DFT results

HSE06 hybrid DFT run on CsH4O5Sb (I222, #23) finished: calculated least direct gap = 5.12 eV, density = 4.42 g/cm³
r2SCAN+rVV10 run on ordered Rb0.5Na0.5Br (Fd-3m, #227) finished: formation energy = -1.86 eV per atom